Calculated properties

tetragonal MnAu4Ag(101) in P4/mmm, no. 123, t_film = 6.3 Å; vdW-DF-C09 (remark: not the ground state); work function Φ: 4.69 eV
tetragonal Ga4BAs5 in I-4, no. 82, Bi_As (next to 4 Ga), 1/15 substitution; HSE; calculated largest gap near EF: 1.572 eV; calculated energy gap between occupied and unoccupied states: 1.572 eV